First-principles data

DFT (r2SCAN) run on InGaZnO4, primary knock-on oxygen atom, layered Ga/Zn-ordered structure (b < a < c), PKA bonded to 2 Ga and 2 Zn, 182-atom supercell at 0 K, recoil along [0.54 1 0.46], 52° from aiming at a bonded neighbour, passing 1.1 Å from the In atom 4.6 Å ahead, one trajectory after a 14.3 eV recoil (remark: not checked against measurements) finished: energy stored in the relaxed damage = 5.73 eV